First-principles data

* monoclinic AlCu2S3 (Cc), substitutional Pb on the Al site (PbAl), sublattice concentration 1/6: SCAN+rVV10 density of states within about 0.4 eV of the Fermi energy 0.475 states/eV per atom
* cubic NiV7 (Im-3m), substitutional Cu on the Ni site (Cu_Ni), sublattice concentration 1/4: BEEF-vdW density of states within about 0.4 eV of the Fermi energy 1.462 states/eV per atom
* orthorhombic HfNi2Si2Ti (Pmn2_1): DFT-PBEsol average volume per atom 13.5 Å³/atom
* tetragonal Au4La3Sr (P4/mmm), neutral vacancy on the La sublattice (VLa) (site 1 of 3), 32-atom simulation cell: HISS density of states within about 0.4 eV of the Fermi energy 0.630 states/eV per atom